| Formula | Case | Theory | Remark | Lowest segregation energy E_seg,min with respect to the most stable solute site in bulk Mo (negative if bound) [eV] |
|---|---|---|---|---|
| Sc at the Σ7 (321)[-111] symmetric tilt grain boundary in bcc Mo | 1.08 solute atoms per nm² | GGA-PBEsol | the same calculation in r2SCAN missed its lab check | -0.69 |